First-principles data

PET-OMat-S (machine-learned potential) run on BiVS4 (bismuth vanadium sulfide) (space group P-6m2) (remark: doubtful: it includes the strain energy of another functional's geometry) finished: energy of formation = -0.18 eV per atom
LAK run on WMoNi2 intermetallic (space group Pmm2), -0.8% biaxial strain in the (100) plane (remark: doubtful) finished: mean Fermi velocity = 3.460 10⁵ m/s